Computed values

DFT-r2SCAN gives NbVSe5 [P4/nmm, tetragonal] a density of 4.475 g/cm3, an avg. NN distance rNN of 2.276 Å, an a of 8.638 Å, a unit cell dimension c of 5.358 Å and a Se-site bond distance averaged over the first neighbor shell of 2.272 Å.
DFT-PBEsol gives BaBiO3 [Fm-3m] an enthalpy of formation of -1.91 eV atom⁻¹.